When CaZnO2 in No. 65 is calculated with DFT (PBEsol), the calculated VBM–CBM gap is 1.70 eV.
We ran GLLB-SC on ordered Si0.25Ge0.75O2 in No. 71 (-3% biaxial strain in the (001) plane) and found that its calculated VBM–CBM gap is 5.27 eV.